According to transition-state theory on r2SCAN+rVV10, the reaction PhNMe2 → C8H10N* + H* (by C-H scission, on the surface's metal atoms; PhNMe2 = N,N-dimethylaniline) on clean TiN(100) surface (1.16 nm² slab cell, gas phase at 10 Pa) (remark: this method missed its lab check on sticking probabilities; assumes that the H is carried off) has a log10 of the net rate per site in s⁻¹, ignoring competing reactions (150 °C) of -4.9, a log10 of the net rate per site in s⁻¹, ignoring competing reactions (250 °C) of -2.9, a log10 of the net rate per site in s⁻¹, ignoring competing reactions (350 °C) of -2.7 and a log10 of the net rate per site in s⁻¹, ignoring competing reactions (450 °C) of -2.5.

At the transition-state theory on r2SCAN+rVV10 level, the reaction HfCp(NMe2)3 → C11H22HfN3* + H* (by C-H scission; HfCp(NMe2)3 = (cyclopentadienyl)tris(dimethylamido)hafnium) at a full inhibitor layer of aniline (bound by aniline → C6H6N* + ½ H2; 1.9 per nm²) on bare Ru(0001) surface (1.57 nm² slab cell, gas phase at 10 Pa) (remark: not checked against measurements; assumes that the H is carried off; with estimated vibrations) shows a log10 of the net rate per site in s⁻¹, ignoring competing reactions (150 °C) of 1.9, a log10 of the net rate per site in s⁻¹, ignoring competing reactions (250 °C) of 0.2 and a log10 of the net rate per site in s⁻¹, ignoring competing reactions (350 °C) of -0.9.